Simulation summary

RPBE run on (11-21) hexagonal Co3HfB2 surface (space group P6/mmm) (remark: on (11−21), next to Co and Hf) finished: Ea(N2(g) dissociative adsorption, RPBE) = 0.39 eV
RPBE run on Mn2P (space group Pnma), (210) surface (remark: on (210), next to Mn) finished: Ea(N2(g) dissociative adsorption, RPBE) = 1.12 eV, RPBE energy barrier for N2 dissociation from the molecularly adsorbed state = 1.70 eV, RPBE transition-state energy for N2 dissociation = 1.12 eV, final-state energy EFS for N2 dissociation (adjacent fragments, RPBE) = 0.42 eV
RPBE run on (11-21) C40 TaGe2 surface (remark: on (11−21), nearest to Ta) finished: Ea(N2(g) dissociative adsorption, RPBE) = 1.07 eV, RPBE energy barrier for N2 dissociation from the molecularly adsorbed state = 1.75 eV, RPBE transition-state energy for N2 dissociation = 1.07 eV
RPBE run on (101) orthorhombic AlNiNd surface (space group Pnma) (remark: on (101), next to Al, Nd and Ni) finished: Ea(N2(g) dissociative adsorption, RPBE) = 0.34 eV, RPBE energy barrier for N2 dissociation from the molecularly adsorbed state = 1.03 eV, RPBE transition-state energy for N2 dissociation = 0.34 eV
RPBE run on Pr2Co2Al (space group C2/c), (11-1) surface (remark: on (11−1), nearest to Co) finished: Ea(N2(g) dissociative adsorption, RPBE) = 0.17 eV
RPBE run on Er3Co2Ge3 (space group Cmcm), (010) surface (remark: on (010), nearest to Ge) finished: Ea(N2(g) dissociative adsorption, RPBE) = 0.94 eV, RPBE energy barrier for N2 dissociation from the molecularly adsorbed state = 1.17 eV, RPBE transition-state energy for N2 dissociation = 0.94 eV, final-state energy EFS for N2 dissociation (adjacent fragments, RPBE) = -0.78 eV
RPBE run on YOsAl2 (space group Cmcm), (010) surface (remark: on (010), next to Al, Os and Y) finished: Ea(N2(g) dissociative adsorption, RPBE) = 0.57 eV, RPBE energy barrier for N2 dissociation from the molecularly adsorbed state = 1.13 eV, RPBE transition-state energy for N2 dissociation = 0.57 eV, final-state energy EFS for N2 dissociation (adjacent fragments, RPBE) = -1.11 eV
RPBE run on (0001) trigonal BiMgLi7 surface (space group P3m1) (remark: on the second side of (0001), nearest to Li) finished: Ea(N2(g) dissociative adsorption, RPBE) = 0.05 eV
RPBE run on (100) Cr3Si-type OsMo3 surface (remark: on the Mo2Os side of (100), next to Mo and Os) finished: Ea(N2(g) dissociative adsorption, RPBE) = 0.03 eV
RPBE run on (010) orthorhombic Al2OsLa surface (space group Cmcm) (remark: on (010), next to Al, La and Os) finished: Ea(N2(g) dissociative adsorption, RPBE) = 0.60 eV, RPBE energy barrier for N2 dissociation from the molecularly adsorbed state = 1.26 eV, RPBE transition-state energy for N2 dissociation = 0.60 eV, final-state energy EFS for N2 dissociation (adjacent fragments, RPBE) = -0.98 eV
RPBE run on Sc2CoNi2Si (space group Cmcm), (112) surface (remark: on (112), next to Co, Ni and Sc) finished: Ea(N2(g) dissociative adsorption, RPBE) = 0.48 eV, RPBE energy barrier for N2 dissociation from the molecularly adsorbed state = 1.13 eV, RPBE transition-state energy for N2 dissociation = 0.48 eV, final-state energy EFS for N2 dissociation (adjacent fragments, RPBE) = -0.32 eV
RPBE run on YIrAl (space group Pnma), (101) surface (remark: on (101), next to Al, Ir and Y) finished: Ea(N2(g) dissociative adsorption, RPBE) = 1.05 eV, RPBE energy barrier for N2 dissociation from the molecularly adsorbed state = 1.23 eV, RPBE transition-state energy for N2 dissociation = 1.05 eV, final-state energy EFS for N2 dissociation (adjacent fragments, RPBE) = -0.07 eV
RPBE run on Sc4Rh3Sn (space group Amm2), (001) surface (remark: on the second side of (001), next to Rh and Sc) finished: Ea(N2(g) dissociative adsorption, RPBE) = 0.99 eV
RPBE run on ScZr5Ru8Bi2 (space group P4/mmm), (110) surface (remark: on the ZrRu side of (110), nearest to Ru) finished: Ea(N2(g) dissociative adsorption, RPBE) = 0.16 eV
RPBE run on (110) tetragonal ReMo2Si surface (space group P4_2/mmc) (remark: on (110), next to Mo and Re) finished: Ea(N2(g) dissociative adsorption, RPBE) = 0.28 eV, RPBE energy barrier for N2 dissociation from the molecularly adsorbed state = 0.61 eV, RPBE transition-state energy for N2 dissociation = 0.28 eV, final-state energy EFS for N2 dissociation (adjacent fragments, RPBE) = 0.08 eV
RPBE run on Ho2Ni2Al (space group Immm), (001) surface (remark: on (001), nearest to Ni) finished: Ea(N2(g) dissociative adsorption, RPBE) = 0.55 eV, RPBE energy barrier for N2 dissociation from the molecularly adsorbed state = 0.83 eV, RPBE transition-state energy for N2 dissociation = 0.55 eV
RPBE run on (010) orthorhombic Ni4YGe surface (space group Cmmm) (remark: on the YGe side of (010), next to Ge, Ni and Y) finished: Ea(N2(g) dissociative adsorption, RPBE) = 1.75 eV, RPBE energy barrier for N2 dissociation from the molecularly adsorbed state = 1.94 eV, RPBE transition-state energy for N2 dissociation = 1.75 eV, final-state energy EFS for N2 dissociation (adjacent fragments, RPBE) = 0.47 eV
RPBE run on LaMnSi (space group Pnma), (101) surface (remark: on (101), next to La and Mn) finished: Ea(N2(g) dissociative adsorption, RPBE) = 0.25 eV
RPBE run on (112) orthorhombic ordered LaGe0.5Si1.5 surface (space group Imm2) (remark: on the Si side of (112), next to La and Si) finished: Ea(N2(g) dissociative adsorption, RPBE) = 1.48 eV
RPBE run on (103) tetragonal Co4Mn2Y3 surface (space group I4_1/amd) (remark: on (103), with the saddle 1.04 eV below the gas) finished: Ea(N2(g) dissociative adsorption, RPBE) = 0.00 eV
RPBE run on (010) orthorhombic GaRu2Er3Ge2 surface (space group Cmcm) (remark: on (010), nearest to Ga) finished: Ea(N2(g) dissociative adsorption, RPBE) = 0.11 eV, RPBE energy barrier for N2 dissociation from the molecularly adsorbed state = 0.93 eV, RPBE transition-state energy for N2 dissociation = 0.11 eV
RPBE run on (122) orthorhombic Al7Ni2Mn7 surface (space group Pmm2) (remark: on the second side of (122), next to Al, Mn and Ni) finished: Ea(N2(g) dissociative adsorption, RPBE) = 1.26 eV, RPBE transition-state energy for N2 dissociation = 1.26 eV, final-state energy EFS for N2 dissociation (adjacent fragments, RPBE) = -0.72 eV
RPBE run on Zr3Ru4Bi (space group R-3m), (0001) surface (remark: on the Ru side of (0001), nearest to Ru) finished: Ea(N2(g) dissociative adsorption, RPBE) = 0.01 eV
RPBE run on (111) orthorhombic Os2PrB2 surface (space group Fddd) (remark: on (111), nearest to B and Os) finished: Ea(N2(g) dissociative adsorption, RPBE) = 0.38 eV, RPBE energy barrier for N2 dissociation from the molecularly adsorbed state = 1.43 eV, RPBE transition-state energy for N2 dissociation = 0.38 eV, final-state energy EFS for N2 dissociation (adjacent fragments, RPBE) = -0.89 eV